compound, symmetry, system, theory, remark, result
C, "R-3m, #166", "ε_[1-100] = +1%, uniaxial", rev-vdW-DF2, -, "total energy per atom referenced to zero strain 2.702 meV/atom; uniaxial stress (+ tensile, − compressive) 9.740 GPa"
orthorhombic perovskite BaTiO3, -, +3% equibiaxial strain in (001), PBEsol, -, total energy per atom referenced to zero strain 22.20 meV/atom; average of the two in-plane principal stresses (tension taken as positive) 8.948 GPa
Sn2Si3, Imm2, +0.5% biaxial strain in the (100) plane, MACE-MPA-0 (machine-learned potential), -, total energy per atom referenced to zero strain 0.437 meV/atom; average of the two in-plane principal stresses (tension taken as positive) 0.544 GPa
AlWMo2, P2/m, "+1.6% biaxial strain in the (100) plane, other dimensions held", EAM (force field), -, total energy per atom referenced to zero strain 11.38 meV/atom; average of the two in-plane principal stresses (tension taken as positive) 6.768 GPa
Y3InN4, "R-3m, #166", "ε_[0001] = -0.8%, uniaxial", r²SCAN, -, "total energy per atom referenced to zero strain 0.937 meV/atom; uniaxial stress (+ tensile, − compressive) -2.388 GPa"
TiNb2MoCo8, "P-4m2, #115", -2% equibiaxial strain in (100), PET-OMat-S (machine-learned potential), -, total energy per atom referenced to zero strain 12.93 meV/atom; average of the two in-plane principal stresses (tension taken as positive) -8.799 GPa
CsCeO2, "P4/mmm, #123", +2% axial strain along [001] at fixed cross-section, PET-OMat-S (machine-learned potential), -, "total energy per atom referenced to zero strain 1.159 meV/atom; uniaxial stress (+ tensile, − compressive) 0.684 GPa"
Zr2Se3Te, Cm, -1% biaxial strain in the (100) plane, r2SCAN+D3(BJ), -, total energy per atom referenced to zero strain 2.213 meV/atom; average of the two in-plane principal stresses (tension taken as positive) -1.242 GPa
Fe6Co5Ni, Pmmm, +3% shear strain between [010] and [100], MEAM (force field), -, total energy per atom referenced to zero strain 5.050 meV/atom; τ 4.634 GPa
Ga5AlAs6, "R3, #146", +1.2% equibiaxial strain in (0001), r²SCAN, -, total energy per atom referenced to zero strain 3.518 meV/atom; average of the two in-plane principal stresses (tension taken as positive) 2.017 GPa
Ga3AlAs4, R3m, +3% uniaxial strain along [1-100], GFN1-xTB (tight binding), -, "total energy per atom referenced to zero strain 5.001 meV/atom; uniaxial stress (+ tensile, − compressive) 2.291 GPa"
KNaPt4Se3S3, Cm, "+1.6% biaxial strain in the (001) plane, other dimensions held", PET-OMAD-S+D3(BJ) (machine-learned potential), -, total energy per atom referenced to zero strain 4.033 meV/atom; average of the two in-plane principal stresses (tension taken as positive) 1.876 GPa
CaCdGeP2, "P6_3mc, #186", "ε_[11-20] = -2%, uniaxial", PBE, -, "total energy per atom referenced to zero strain 2.381 meV/atom; uniaxial stress (+ tensile, − compressive) -1.550 GPa"
Hg6Si2O7, -, "atomically thin sheet, +1.2% uniaxial strain along the shortest lattice vector", PBE, -, total energy per atom referenced to zero strain 0.046 meV/atom; 2D uniaxial stress σ (positive in tension) 0.138 N/m
high quartz (SiO2), -, -3% equibiaxial strain in (10-10), PBEsol, -, total energy per atom referenced to zero strain 16.75 meV/atom; average of the two in-plane principal stresses (tension taken as positive) -6.253 GPa
InGaAlSb3, "P3m1, #156", "ε_[1-100] = +2.25%, uniaxial", HSE06, doubtful: it includes the strain energy of another functional's geometry, total energy per atom referenced to zero strain 2.547 meV/atom
GaSb-I, -, +3% axial strain along [001] at fixed cross-section, PBEsol, -, "total energy per atom referenced to zero strain 5.714 meV/atom; uniaxial stress (+ tensile, − compressive) 2.291 GPa"
rhombohedral Sb, "R-3m, #166", "ε_[11-20] = +2%, uniaxial", PBEsol, -, "total energy per atom referenced to zero strain 2.232 meV/atom; uniaxial stress (+ tensile, − compressive) 1.262 GPa"
ordered Ga0.75Al0.25Sb, "Amm2, #38", "ε_[010] = -2%, uniaxial", LDA, -, "total energy per atom referenced to zero strain 3.157 meV/atom; uniaxial stress (+ tensile, − compressive) -1.778 GPa"
ordered PbZr0.5Ti0.5O3, "R3m, #160", +1.6% equibiaxial strain in (0001), rSCAN, doubtful: it includes the strain energy of another functional's geometry, total energy per atom referenced to zero strain 3.577 meV/atom
MnFePdNi5, "Amm2, #38", +1.5% equibiaxial strain in (001), PET-OMat-S (machine-learned potential), -, total energy per atom referenced to zero strain 3.419 meV/atom; average of the two in-plane principal stresses (tension taken as positive) 2.978 GPa
HfSSe, "P3m1, #156", "(0001) biaxial strain, ε∥ = -3.6%, ε⊥ = 0", rev-vdW-DF2, -, total energy per atom referenced to zero strain 32.76 meV/atom; average of the two in-plane principal stresses (tension taken as positive) -6.667 GPa
Nb2C, P-3m1, +0.8% biaxial strain in the (0001) plane, MACE-MPA-0 (machine-learned potential), -, total energy per atom referenced to zero strain 2.400 meV/atom; average of the two in-plane principal stresses (tension taken as positive) 3.368 GPa
Fe3Co2Ni, "P4/mmm, #123", -2.4% equibiaxial strain in (001), PET-OMat-S (machine-learned potential), -, total energy per atom referenced to zero strain 2.199 meV/atom; average of the two in-plane principal stresses (tension taken as positive) -0.741 GPa